Calculated properties

Q: What does r2SCAN+D3(BJ) give for Na_Sn in rutile SnO2 (space group No. 136) (with 6.25% sodium)?
A: The calculated widest gap near the Fermi level is 1.590 eV and the calculated gap between filled and empty levels is 0.000 eV.
In the lab, undoped SnO2 (rutile, P42/mnm) shows a band gap of 3.7 eV.

Q: What does PBEsol give for V substituting for Ta in Ta4AlS8 (space group F-43m) (6.25% V)?
A: The density of states within about 0.4 eV of the Fermi level is 0.427 states/eV per atom.

Q: What does SevenNet-l3i5 (machine-learned potential) give for the orthorhombic IrRh(0 0 1) surface (space group No. 59) (film 10.8 angstroms in thickness)?
A: The surface energy is 2.0 J/m2.

Q: What does PBEsol give for monoclinic K2SnBr4 (space group No. 12)?
A: The bulk modulus is 14 GPa.

Task: estimate the PBEsol result for the cubic Ni2B(3 1 1) surface (space group No. 225) (film 8.7 angstroms in thickness).
Answer: work function 4.7 eV

Q: What does HSE03 give for cubic Ra2SrPtO6 (space group No. 225)?
A: The density of states within about 0.2 eV of the Fermi level is 0.998 states/eV per atom.

Q: What does LDA give for neutral Sn_Ga in trigonal ZnGa2SnO6 (space group No. 164) (40-atom cell, μi = μi(pure element)) (remark: doubtful: it includes the strain energy of another functional's geometry)?
A: The formation energy is 1.4 eV.

Task: estimate the r²SCAN result for Si substituting for Ga (next to 4 Ir) in Ir2RhGa6 (space group P-3m1) (1 in 24).
Answer: density of states within about 0.4 eV of the Fermi level 0.406 states/eV per atom

Task: estimate the LDA result for C substituting for N (site 2 of 4) in Ga2Al5N7 (space group Imm2) (2.86% C).
Answer: calculated widest gap near the Fermi level 2.547 eV and calculated gap between filled and empty levels 0.132 eV

Q: What does HSE06 give for Sr2ZnAsSb (space group Cmc21)?
A: The calculated band gap is 0.7 eV.

Task: estimate the PBEsol result for cubic V6CrGa (space group No. 200).
Answer: volume 13 Å³/atom

Q: What does HSE06 give for neutral V_Pt (site 3 of 3) in orthorhombic Pt5NiCu6 (space group No. 71) (simulation box of 36 atoms)?
A: The density of states within about 0.4 eV of the Fermi level is 0.467 states/eV per atom.